First-principles data

At the ωB97M-V//r2SCAN+rVV10 level, the reaction Cr* + TiF4(g) → [1 Ti in Cr's place, with 1 F adsorbed]* + CrF3(g) at a top Cr atom (originally bonded to 5 O) on pristine Cr2O3(01-12) surface (1.32 nm² cell) (remark: not checked against measurements) shows a calculated reaction energy of the conversion reaction of 0.82 eV.
At the r²SCAN level, the C–O complex (C(B)–O(N)) in h-boron nitride (at the measured lattice, charge 0) (remark: such values missed their lab check) shows an initial-state contribution to the N 1s XPS binding-energy shift from the pristine crystal, averaged over 2 atoms 2.0 Å from the defect centre of 0.78 eV, an initial-state contribution to the N 1s XPS binding-energy shift from the pristine crystal, averaged over 2 atoms 2.5 Å from the defect centre of 0.28 eV and an initial-state contribution to the N 1s XPS binding-energy shift from the pristine crystal, averaged over 2 atoms 3.1 Å from the defect centre of -0.03 eV.
At the RPBE//rev-vdW-DF2 level, the surface reaction SiCl2_ads → SiCl_ads + Cl_ads on CoSi2(110), Co/Si termination (remark: not checked against measurements) shows a ΔE of reaction with adsorbates at infinite separation of -0.48 eV.
At the PBEsol level, the [11-2]-oriented open step edge on the (111) face of nickel disilicide (NiSi2) (fluorite structure, unreconstructed, terrace ending in a whole Si-Ni-Si layer, one layer high, from the vicinal (597) surface with terraces 13.3 Å wide, third lowest-energy edge termination in PBEsol at midway chemical potentials, whose least coordinated atom is Ni with 4 neighbours, with 1 fewer Si atom per period than the crystal and its terraces would have, for the Ni atom with 6 neighbours within 2.80 Å) shows a displacement Δz from the ideal bulk site along the outward normal of the vicinal surface of -0.13 angstrom, an average bond length change relative to bulk of -1.9 % and a centre of the occupied d band (ε_d − E_F) of -2.92 eV.
At the DD-PBE0 on HSE06 geometries level, the Be–Be complex (Be(Ga)–Be(Ga)) in beta-gallium sesquioxide [C2/m, No. 12] (charge -1, spin 1/2, on the Ga site with 4 O at a mean 1.84 Å and the Ga site with 4 O at a mean 1.84 Å, about Cs symmetry, nucleus: Ga with 6 O at 1.92 to 2.21 Å, 4.41 Å from the atom with the most spin, mean of 2 alike) shows a ⁶⁹Ga nuclear quadrupole coupling eQV_zz/h of 11.9 MHz and a ∫(ρ↑ − ρ↓) dV over the atom's Voronoi cell of 0.000 electrons.
At the RPBE on rescaled PBEsol geometries level, a free-standing 1.19 nm thick (0001) film of Co [P63/mmc] (6 atomic layers, with 9.6 F atoms/nm² adsorbed in an ordered layer on the top face, 300 K, current along [1-100]) (remark: not checked against measurements) shows a ballistic-limit G/W of 15.0 G₀/nm, a ballistic conductance per unit cross-sectional area of 0.953 ×10¹⁵ S/m², a bulk-normalized ballistic conductance per area of 0.920, a ratio of electrical conductivity to that of the bulk for a common constant relaxation time of 0.883 and a G↑/(G↑ + G↓) in the ballistic limit (↑ = majority spin) of 44 %.
At the transition-state theory on r2SCAN+rVV10 level, the reaction Si-C + HCl → Si-Cl + H-C of one molecule with one Si-C bond in amorphous silicon oxycarbide with 9% C and no H (modelled as Si42C10O64) (at one 1.89 Å bond picked as typical, with the attacked Si bonded to 3 O and 1 C, and the leaving C to 4 Si at angles of 107°, 114° and 117° to the bond) (remark: not checked against measurements; the glass is a bond-switching model; rough, as the saddle's unstable mode wasn't resolved; no tunnelling or back reaction) shows a common logarithm of the preexponential factor A in s⁻¹ (T = 900 °C, zero-point contribution included) of 13.1.
According to RPBE//rev-vdW-DF2, H atom transfer from adsorbed CH3N(CH3)CH2CHNCH3 to the Al-terminated NiAl(100) surface, leaving CH3N(CH3)CH2CHNCH2* (remark: not checked against measurements) has a ΔE of reaction with adsorbates at infinite separation of 0.01 eV.
According to PBEsol on HSE06 geometries, a Sc-for-Hf substitution (Sc(Hf)) in hafnium zirconate (HfZrO4) [Pc, No. 7] (polar orthorhombic phase, Hf and Zr in alternate (001) planes, charge 0, spin 1/2, about C1 symmetry) (remark: a lower, rearranged state exists) has a total spin-up minus spin-down population of the Hf atoms of -0.01 electrons, a total spin-up minus spin-down population of the O atoms of 1.04 electrons, a total spin-up minus spin-down population of the Sc atoms of -0.01 electrons and a total spin-up minus spin-down population of the Zr atoms of -0.02 electrons.
According to rev-vdW-DF2 with HSE06 band edges, Rh on Al's site in InAl3As4 [P-43m] (an ordered alloy, with the pure elements as reservoirs) (remark: not checked against measurements) has a formation energy (E_F = E_g/2) of 2.28 eV and a most stable charge state with the Fermi level at midgap of 0.00 e.
At the optB86b-vdW on r2SCAN geometries level, dissolved Ga in MoP [P-6m2] (rich limits set by the pure elements or spontaneous vacancies, ignoring other compounds) (remark: the same calculation in r2SCAN missed its lab check; this route is in doubt) shows a Q (V_Mo mechanism, equilibrium, Mo-rich, from the most stable site) of 8.76 eV and an equilibrium activation energy for diffusion by the Mo vacancy mechanism, relative to its most stable site (P-rich limit) of 4.65 eV.
At the LDA level, a perovskite BaTiO3/BaSnO3 (110) superlattice (3 and 1 cation planes in turn, stress-free, space group Pmm2, pseudocubic axes a ≤ b, single domain at 0 K and fixed strain) (remark: the same calculation in r2SCAN+rVV10 missed its lab check; the cell is polar, so this may be a frozen ferroelectric's response) shows an avg. static dielectric constant κ of 66.8, an out-of-plane static dielectric constant of 61.3, a static κ along the a axis of 86.5, a static permittivity ε_b of 86.5 and a static dielectric constant along c of 27.4.
At the r2SCAN+rVV10 level, the reaction Pd(OH)* + Cl* + H2O(g) → Pd(OH)2* + HCl(g) at a top Pd atom (originally bonded to 4 Cl) on α-PdCl2(110) (1.55 nm² cell) (remark: not checked against measurements) shows a reaction energy for uptake of the ligand of 0.76 eV.
According to LAK on r2SCAN geometries, an O atom (bonded to 3 In and 1 Zn at 2.12 to 2.20 Å) in a-InGaZnO (In:Ga:Zn = 5:1:6) (defect-free, quenched sample 5) (remark: such values missed their lab check; a learned potential made the glass) has a C_Q(¹⁷O) of 3.88 MHz.
At the r2SCAN+rVV10//rev-vdW-DF2 level, Ni(PF3)4* → Ni(PF3)3* + PF3* on the (111) face of NiSi, Ni/Si-terminated, with 5.2 Cl nm⁻² preadsorbed (1.54 nm² cell) (remark: the same calculation in rev-vdW-DF2 missed its lab check on clean surfaces' barriers; the barrier may be too high, as the path starts above the reactants' lowest state; the layer rearranges into a higher form than its reference, and a lower one may exist; the search may have missed a lower arrangement of the layer; the clean surface was searched harder than the layer) shows a transition-state destabilisation relative to the clean surface, both energies referenced to the gas (positive = less stable) of 0.99 eV.
At the HSE06 ΔSCF on r2SCAN geometries level, the O atom (of those within 4 Å) whose 1s level changes most at an O vacancy (charge 0) in a-InGaZnO (In:Ga:Zn = 1:3:2) (remark: not checked against measurements; a learned potential made the glass; some sites include a lasting rearrangement of the glass) shows a ΔE_B(O 1s) relative to the O average in the defect-free film (mean of 32 sites) of 0.08 eV, a lowest O 1s core-level shift among 32 sites, relative to the mean O 1s binding energy of the defect-free film of -0.86 eV, an E_b(O 1s, highest of 32 sites) − E_b(O 1s, defect-free film mean) of 0.94 eV, a site-to-site variation (1σ) in the O 1s core-level shift across 32 sites of 0.44 eV, a ΔE_B(O 1s) averaged over the 10 sites with a first coordination shell of 2 Ga and 1 Zn, measured from the mean O value in the film without defects of 0.00 eV and a ΔE_B(O 1s) averaged over the 5 sites with a first coordination shell of 1 Ga and 3 Zn, measured from the mean O value in the film without defects of -0.24 eV.